PET-OMat-S (machine-learned potential) gives the W-Ru-Ni compound W$_2$RuNi (Pmm2, no. 25) (uniaxial strain ε = +1% along [001]) a strain-induced change in total energy of 1.167 meV atom⁻¹ and a uniaxial stress (+ tensile, − compressive) of 2.772 GPa.
r²SCAN predicts that ordered Zr$_{0.5}$Ti$_{0.5}$PtSi (P$\bar{4}$m2, no. 115) (biaxial ε$_∥$ = -1.6%, (100) plane) has a strain-induced change in total energy of 9.008 meV atom⁻¹ and an average of the two in-plane principal stresses (tension taken as positive) of -5.160 GPa.
PET-MAD-S 1.6 (machine-learned potential) predicts that Si (Ia-3) (-0.8% biaxial strain in the (001) plane) has a strain-induced change in total energy of 1.379 meV atom⁻¹ and an average of the two in-plane principal stresses (tension taken as positive) of -1.544 GPa.
MEAM (force field) predicts that the Cr-Mn compound Cr$_2$Mn (Cmcm, no. 63) (biaxial ε$_∥$ = -0.8%, (010) plane) has a strain-induced change in total energy of 1.413 meV atom⁻¹ and an average of the two in-plane principal stresses (tension taken as positive) of -2.295 GPa.
SevenNet-0 (machine-learned potential) predicts that the Mn-Ru-Ni-Al compound MnRuNiAl (F$\bar{4}$3m, no. 216) (uniaxial strain ε = +0.75% along [001]) has a strain-induced change in total energy of 0.141 meV atom⁻¹ and a uniaxial stress (+ tensile, − compressive) of 0.472 GPa.
PBEsol predicts that ordered Ga$_{0.2}$In$_{0.8}$P$_{0.4}$As$_{0.6}$ (Imm2, no. 44) (under biaxial strain of +3% in the (001) plane, other dimensions fixed) has a strain-induced change in total energy of 18.38 meV atom⁻¹ and an average of the two in-plane principal stresses (tension taken as positive) of 3.555 GPa.
r²SCAN predicts that beta-ZrMo$_2$O$_8$ (uniaxial strain ε = +1% along [100]) has a strain-induced change in total energy of 0.374 meV atom⁻¹ and a uniaxial stress (+ tensile, − compressive) of 0.933 GPa.
HSE06+D3(BJ) gives Al2Se5 (C2/m) (-3% uniaxial strain along [010]) a strain-induced change in total energy of 7.071 meV atom⁻¹ and a uniaxial stress (+ tensile, − compressive) of -3.299 GPa.
PBEsol+D3 predicts that ordered Cs$_{0.5}$K$_{0.5}$Br$_{0.5}$I$_{0.5}$ (R3m, no. 160) (+2% [0001] uniaxial strain, lateral dimensions fixed) has a strain-induced change in total energy of 1.208 meV atom⁻¹ and a uniaxial stress (+ tensile, − compressive) of 0.442 GPa.
PET-MAD-S 1.6+D3(BJ) (machine-learned potential) predicts that 1T-HfSe$_2$ (P$\bar{3}$m1, no. 164) ([1$\bar{1}$00]–[11$\bar{2}$0] shear strain: +1.2%) has a strain-induced change in total energy of 0.549 meV atom⁻¹ and a shear stress of 0.574 GPa.
SevenNet-l3i5 (machine-learned potential) gives ordered Cd$_{0.25}$Zn$_{0.75}$O (R3m, no. 160) (under biaxial strain of -2.4% in the (11$\bar{2}$0) plane, other dimensions fixed) a strain-induced change in total energy of 14.25 meV atom⁻¹ and an average of the two in-plane principal stresses (tension taken as positive) of -7.364 GPa.
SevenNet-0 (machine-learned potential) predicts that Mg2Si (Fm-3m) (+1% biaxial strain in the (111) plane) has a strain-induced change in total energy of 1.090 meV atom⁻¹ and an average of the two in-plane principal stresses (tension taken as positive) of 0.820 GPa.
SevenNet-0+D3(BJ) (machine-learned potential) gives Si2CN4 (Aea2) (+1% biaxial strain in the (001) plane) a strain-induced change in total energy of 3.043 meV atom⁻¹ and an average of the two in-plane principal stresses (tension taken as positive) of 3.677 GPa.
r²SCAN gives ordered CsK$_{1.5}$Na$_{0.5}$H$_2$F (C2, no. 5) (under biaxial strain of +1.5% in the (001) plane, other dimensions fixed) a strain-induced change in total energy of 1.333 meV atom⁻¹ and an average of the two in-plane principal stresses (tension taken as positive) of 0.586 GPa.
PBEsol predicts that B$_5$Bi$_2$As$_2$Sb (R3m, no. 160) (biaxial ε$_∥$ = -1%, (0001) plane) has a strain-induced change in total energy of 2.831 meV atom⁻¹ and an average of the two in-plane principal stresses (tension taken as positive) of -2.720 GPa.
MACE-MPA-0 (machine-learned potential) gives B$_3$As$_2$Sb (Imm2, no. 44) (uniaxial strain ε = -1.5% along [010]) a strain-induced change in total energy of 1.892 meV atom⁻¹ and a uniaxial stress (+ tensile, − compressive) of -2.650 GPa.
r²SCAN predicts that Pb$_3$ZnSTe$_2$Se (Pm, no. 6) (uniaxial strain ε = -1.2% along [001]) has a strain-induced change in total energy of 0.377 meV atom⁻¹ and a uniaxial stress (+ tensile, − compressive) of -0.322 GPa.
PBEsol predicts that Al$_2$NP (Pmc2$_1$, no. 26) (biaxial ε$_∥$ = -2%, (010) plane) has a strain-induced change in total energy of 8.600 meV atom⁻¹ and an average of the two in-plane principal stresses (tension taken as positive) of -4.657 GPa.
r2SCAN+rVV10 predicts that tin oxide (SnO$_2$) (Pbca, no. 61) (under biaxial strain of +1.5% in the (001) plane, other dimensions fixed) has a strain-induced change in total energy of 6.971 meV atom⁻¹ and an average of the two in-plane principal stresses (tension taken as positive) of 6.111 GPa.
LDA predicts that gamma-InSe (R3m) (-3% uniaxial strain along [1-100]) has a strain-induced change in total energy of 4.701 meV atom⁻¹ and a uniaxial stress (+ tensile, − compressive) of -1.773 GPa.
PET-OMAD-S (machine-learned potential) predicts that ordered Ge$_{0.25}$Si$_{0.75}$ (R$\bar{3}$, no. 148) (uniaxial strain ε = -0.5% along [0001]) has a strain-induced change in total energy of 0.171 meV atom⁻¹ and a uniaxial stress (+ tensile, − compressive) of -0.583 GPa.
GFN1-xTB (tight binding) gives ordered Ge$_{0.625}$Si$_{0.375}$ (Cm, no. 8) (biaxial ε$_∥$ = +2%, (010) plane) a strain-induced change in total energy of 8.127 meV atom⁻¹ and an average of the two in-plane principal stresses (tension taken as positive) of 2.701 GPa.
HISS predicts that Ca2Co2BSi (Immm) (-3% biaxial strain in the (100) plane) (remark: doubtful) has a strain-induced change in total energy of 17.43 meV atom⁻¹.
PET-OMAD-S (machine-learned potential) predicts that fluorite CaF$_2$ ([001]–[110] shear strain: +3.38%) has a strain-induced change in total energy of 1.626 meV atom⁻¹ and a shear stress of 1.166 GPa.